DFT results

r²SCAN+rVV10 predicts that C14H10Br2CuN4 (P21/c, monoclinic) has a Bader volume averaged over Cu sites of 11.6 Å^3, a Bader volume averaged over C sites of 10.4 Å^3, a Bader volume averaged over N sites of 13.3 Å^3, a Bader volume averaged over H sites of 5.8 Å^3 and a Bader volume averaged over Br sites of 33.8 Å^3. r²SCAN predicts that Sr6AgZn2 (C2/m) has a formation energy of -0.11 eV per atom. r²SCAN+rVV10 predicts that KAgZrTeSe2 (P21/m, monoclinic) has a Vzz(K) of -0.43 ×10²¹ V/m², a quadrupole asymmetry parameter for potassium of 0.12, a K quadrupolar coupling constant CQ (absolute value) of 0.622 MHz, a highest ν_NQR(K) of 0.312 MHz, a Vzz(Ag) of 0.84 ×10²¹ V/m² and a quadrupole asymmetry parameter for silver of 0.12. r²SCAN+rVV10 predicts that HgGe2I4 (R-3m, rhombohedral) has a per-atom electron population of the occupied Hg(5d) states of 10, a band center ε_5d − E_VBM of occupied Hg states of -4.63 eV, a per-atom electron population of the occupied Ge(4s) states of 2.0, a band center ε_4s − E_VBM of occupied Ge states of -6.71 eV, a per-atom electron population of the occupied Ge(4p) states of 1.9 and a per-atom electron population of the occupied I(5p) states of 5.1. r²SCAN predicts that Ti8Mo2Mn (C2/m, monoclinic) has a per-atom electron population of the occupied Ti(3d) states of 2.9, an occupied Ti 3d band center relative to the Fermi level of -1.26 eV, a per-atom electron population of the occupied Mo(4d) states of 5.6, an occupied Mo 4d band center relative to the Fermi level of -1.68 eV, a per-atom electron population of the occupied Mn(3d) states of 5.5 and an occupied Mn 3d band center relative to the Fermi level of -2.97 eV. r²SCAN gives Zr3NbV8 (R3m, rhombohedral) a plasma energy of 2.63 eV, a root-mean-square Fermi velocity of 1.67 ×10⁵ m/s, a ρλ of 13.4 ×10⁻¹⁶ Ω m², a plasma frequency along the direction where it is lowest of 2.17 eV, a plasma frequency along the direction where it is highest of 2.84 eV and a figure of merit ρλ along the optimal transport axis of 11.9 ×10⁻¹⁶ Ω m². r²SCAN predicts that YNiPb (Pnma) has an interband contribution to ε2 at 0.5 eV of 32, an interband contribution to ε2 at 0.75 eV of 19, an interband contribution to ε2 at 1 eV of 20, an interband contribution to ε2 at 1.25 eV of 18, an interband contribution to ε2 at 1.5 eV of 19 and an interband contribution to ε2 at 2 eV of 14. r²SCAN+rVV10 predicts that C10H6Cu2N4 (C2/c, monoclinic) has a bulk modulus divided by modulus of rigidity of 3.03, a vl of 3.27 km s⁻¹, a S-wave velocity VS of 1.56 km s⁻¹, an average sound velocity of 1.76 km s⁻¹, a Debye temperature (ΘD) of 234 K and a glass limit of κ_lat of 0.71 W/(m K).